With r2SCAN+rVV10 with HSE06 band edges, we obtain for Pnma GeSe(100) on I-42d CdSnAs2(110) an E_v(GeSe) - E_v(CdSnAs2) of 0.0144 eV and an E_c(GeSe) - E_c(CdSnAs2) of 1.15 eV. With r2SCAN+rVV10, we obtain for Pm-3m PdCu3(110) on R-3c LaAlO3(11-20) (remark: this method failed a lab check: work of separation) an ideal work of separation of 1.62 J/m^2. With r2SCAN+rVV10, we obtain for In4Se3 (010) (Pnnm) on a GeTe (100) (Fm-3m) substrate an ideal work of separation of 0.318 J/m^2, a shortest nearest-neighbour distance across the interface of 2.83 Å and an interfacial dipole energy of 0.0340 eV. With r2SCAN+rVV10 with HSE06 band edges, we obtain for Cmcm TiSi2(001) on I-4 BAsO4(100) (remark: this method failed a lab check: a barrier's change between two metals on one substrate) a Schottky barrier height for electrons of 0.949 eV and a Schottky barrier height for holes of 5.80 eV.